Q: What does HSE06 trap levels in multiphonon rate equations with Poisson's equation give for isolated tin in 2-nm-thick HfO2 atop 1.3-nm-thick SiO2?
A: The log10 threshold voltage drift (mV) is -0.815.